At the hybrid DFT (HSE06) level, an Al vacancy near the interface of Si3N4 deposited on the polar faces of Al0.25Ga0.75N (5.8 Å into the Al0.25Ga0.75N from interface 1, the metal face, (0001), of Al0.25Ga0.75N against Si3N4, at a site bonded to 4 N) (remark: one site in one model; the defect moves or rebonds away from this site; this method missed its lab check) shows a trap energy E_T − E_v in Al0.25Ga0.75N band-edge reference, vertical transition +4 → +3 of 0.80 eV, a Franck-Condon shift in the final state of the +4 → +3 charge transition of 0.71 eV and a mass-weighted displacement ΔQ between charge states +4 and +3 of 1.9 amu^½ Å.